compound, symmetry, system, method, remark, result, expt.
bcc elemental iron, -, started as bcc, r2SCAN, -, density of states within about 0.2 eV of the Fermi level 0.734 states/eV per atom; mean Fermi velocity 4.494 10⁵ m/s; spin polarisation near the Fermi level -66.50 %; shear modulus (Hill average) 69.02 GPa; Young's modulus (Hill average) 183.4 GPa; elastic constant C11 228.0 GPa, "shear modulus = 82 GPa (α, 293 K), Young's modulus = 211 GPa (ferrite (bcc), 293 K, dynamic technique), C11 = 228 GPa (bcc, single crystal, 298 K)"
WCrP2I2, "P-6m2, No. 187", -, r²SCAN+rVV10, -, density of states within about 0.2 eV of the Fermi level 0.636 states/eV per atom, -
Ag2MnGeSe4, "I-42m, No. 121", on the lattice of Ag2MnGeTe4, PBE, doubtful, density of states within about 0.2 eV of the Fermi level 0.042 states/eV per atom; spin polarisation near the Fermi level 66.20 %, -
potassium scandium cobalt oxide KScCo2O6, "P4/mmm, No. 123", -, PBEsol, -, density of states within about 0.2 eV of the Fermi level 0.486 states/eV per atom; spin polarisation near the Fermi level -18.38 %; largest spin moment on one atom 0.954 μB, -
Zr5C3Si2, "R-3m, No. 166", -, LDA, "doubtful: the average over energy may be far from the value at the Fermi level itself, and can even change the other way", density of states within about 0.2 eV of the Fermi level 0.284 states/eV per atom, -
Cu2GeP2Cl2, "Fmm2, No. 42", -, WC, -, density of states within about 0.2 eV of the Fermi level 0.368 states/eV per atom, -
titanium(II) bromide (TiBr2), "P-3m1, No. 164", -, LDA, -, density of states within about 0.2 eV of the Fermi level 0.744 states/eV per atom; mean Fermi velocity 2.630 10⁵ m/s; largest spin moment on one atom 0.000 μB, -
intermetallic Au4Li, "R-3m, No. 166", -, PW91, -, density of states within about 0.2 eV of the Fermi level 0.281 states/eV per atom, -